Calculated properties

crystal	space group	method	result
intermetallic Sc$_2$IrAl$_8$	P4/mmm	r²SCAN	unscreened Drude plasma energy 4.55 eV; lowest principal unscreened plasma frequency 3.30 eV; lowest plasmon energy 16.43 eV; solar absorptance of an opaque sample 42 %; daylight transmittance of a 10 nm film 18 %; width of the hyperbolic region 0.00 eV
SrCa$_2$GeN	P4/mmm	r²SCAN	unscreened Drude plasma energy 2.60 eV; lowest principal unscreened plasma frequency 1.50 eV; lowest plasmon energy 10.51 eV; solar absorptance of an opaque sample 67 %; daylight transmittance of a 10 nm film 73 %; width of the hyperbolic region 0.00 eV
gadolinium manganese silicide GdMnSi	P4/nmm	r²SCAN	unscreened Drude plasma energy 1.50 eV; lowest principal unscreened plasma frequency 1.45 eV; lowest plasmon energy 15.32 eV; solar absorptance of an opaque sample 52 %; daylight transmittance of a 10 nm film 27 %; width of the hyperbolic region 0.00 eV
Sc$_4$AsPSe$_2$	P2/m	r²SCAN	unscreened Drude plasma energy 4.27 eV; lowest principal unscreened plasma frequency 3.59 eV; lowest plasmon energy 1.46 eV; photon-energy span of the clear window above the plasmon 0.00 eV; solar absorptance of an opaque sample 60 %; daylight transmittance of a 10 nm film 53 %
intermetallic La$_2$RhSn$_8$	P4/mmm	r²SCAN	unscreened Drude plasma energy 3.67 eV; lowest principal unscreened plasma frequency 2.90 eV; lowest plasmon energy 13.87 eV; quasi-static Q$_{LSPR}$ (−ε$_1$/ε$_2$) at 633 nm 0.46; solar absorptance of an opaque sample 30 %; daylight transmittance of a 10 nm film 17 %
La2Au3Ge	Fmmm	r²SCAN	unscreened Drude plasma energy 2.98 eV; lowest principal unscreened plasma frequency 2.54 eV; lowest plasmon energy 11.91 eV; quasi-static Q$_{LSPR}$ (−ε$_1$/ε$_2$) at 633 nm 0.15; solar absorptance of an opaque sample 44 %; daylight transmittance of a 10 nm film 34 %
intermetallic SrInGa	C2/m	r²SCAN	unscreened Drude plasma energy 2.81 eV; lowest principal unscreened plasma frequency 2.28 eV; lowest plasmon energy 11.61 eV; solar absorptance of an opaque sample 42 %; daylight transmittance of a 10 nm film 13 %; width of the hyperbolic region 0.00 eV
barium indium rhodium oxide Ba$_2$InRhO$_6$	Fm-3m	r²SCAN	unscreened Drude plasma energy 1.06 eV; lowest plasmon energy 0.71 eV; photon-energy span of the clear window above the plasmon 0.39 eV; solar absorptance of an opaque sample 78 %; daylight transmittance of a 10 nm film 69 %; absorptive part ε$_2$ of the interband dielectric function averaged from 800 to 2500 nm 1.7